CsCl-type TlBr was studied in GGA-PBE, where its magnetization M equals 0.00 Bohr magnetons per atom.

Within r²SCAN+rVV10, RbSbBr₆ [R3̄] is found to have a magnetization M of 0.00 Bohr magnetons per atom.

Within r²SCAN, RbOH·H₂O [Cmc2₁] is found to have a magnetization M of 0.00 Bohr magnetons per atom.

KNa5O3 [C2/m] was studied in GGA-PBE, where its magnetization M equals 0.00 Bohr magnetons per atom.

Within r²SCAN+rVV10, Bi₂GaTe₃Cl₃ [P31m] is found to have a magnetization M of 0.00 Bohr magnetons per atom.

SrCuO2 [Cmcm] was studied in r²SCAN, where its magnetization M equals 0.00 Bohr magnetons per atom.

Na₂Fe(O₂)(PO₄) [P2₁/m] was studied in r²SCAN+U, where its magnetization M equals 0.00 Bohr magnetons per atom.

La₂BiI [R3̄m] was studied in r²SCAN, where its magnetization M equals 0.00 Bohr magnetons per atom.

Within GGA-PBE, Lu2VRe2Si4 [P21/c] is found to have a magnetization M of 0.00 Bohr magnetons per atom.

LiCaCu₂P₂ [P3̄m1] was studied in r²SCAN, where its magnetization M equals 0.00 Bohr magnetons per atom.

Within r²SCAN+rVV10, RbBiFe₂O₅ [Pbcn] is found to have a magnetization M of 0.00 Bohr magnetons per atom.

Within r²SCAN, ThCr₂B₆ [Immm] is found to have a magnetization M of 0.00 Bohr magnetons per atom.